ordered TaPtSi₀.₂₅Ge₀.₇₅ (space group Pm, No. 6) was studied in HISS+SOC (remark: doubtful: it includes the strain energy of another functional's geometry), where its energy of mixing from TaPtSi and TaPtGe in the Pnma structure equals -6.606 meV/atom.